Calculated properties

compound; space group; system; method; remark; result
molybdenum mononitride; Pnma, No. 62; Na interstitial migration, setting with b shortest and a longest; optB86b-vdW on r²SCAN geometries; "not checked against measurements; the perfect host can distort, which makes this less sure"; "migration barrier E_m (∥ [010]) 1.92 eV; migration barrier in all three dimensions 2.02 eV; dissolution energy of Na at the rate-limiting saddle point (reference: bulk sodium) 10.00 eV; energy of the true interstitial relative to the lowest-energy configuration, in which it occupies a host site 0.67 eV; interstitial migration energy E_m along a path that never takes a substitutional site 1.25 eV"
Ga7AlAs8; F-43m; Ag on Ga's site, an ordered alloy, on the 24g site with 4 As neighbours at a mean 2.46 Å; HSE06; a further charge may be stable; "most positive thermodynamically stable charge state 0.00 e; minimum stable charge q_min -2 e"
a-InGaZnO (In:Ga:Zn = 1:2:1); -; "In atom (neighbours O at 2.11, 2.19, 2.19, 2.26, 2.29 and 2.35 Å; nearest metal Ga at 3.12 Å; 4.2 Å from the defect) at an O vacancy with one H 3.7 Å away (charge 0; as H on metal; the missing O was bonded to 1 In and 2 Ga; the metals nearest to the vacant site are In at 1.7 Å, Ga at 1.8 Å, In at 2.7 Å, Ga at 2.8 Å and Ga at 3.2 Å)"; r²SCAN; "not checked against measurements; a learned potential made the glass; it may ionize in a larger cell; this method's Ga and In couplings were 30 to 70% too small in two measured radicals; the isotropic part lacks core polarization; this form is never the stable one in HSE06"; "a_iso(¹¹⁵In) 165 MHz; smallest-magnitude eigenvalue of the In-115 hyperfine matrix 162 MHz; intermediate-magnitude principal value of the ¹¹⁵In hyperfine tensor 162 MHz; ¹¹⁵In A-tensor principal value (largest by absolute value) 170 MHz"
reaction H2* → 2 H* on Ru(10-15) precovered with 1.8 dmbd per nm²; -; 1.69 nm² cell, dmbd: 2,3-dimethylbutadiene; optB88-vdW//rev-vdW-DF2; "the same calculation in rev-vdW-DF2 missed its lab check on clean surfaces' barriers; no saddle was found on the path; the clean surface's cell may differ in width"; shift in the gas-referenced energy maximum of the proposed path relative to the clean surface -0.05 eV